DFT results

formula & system & functional & remark & segregation energy at the most favorable site relative to the corresponding bulk CoSi$_2$ site, negative if segregating [eV] \\
\hline
S substituting for Co at the Σ3 (112)[1-10] symmetric tilt grain boundary in fluorite CoSi2 & 0.96 solute atoms per nm² & PBEsol & not checked against measurements & -0.51 \\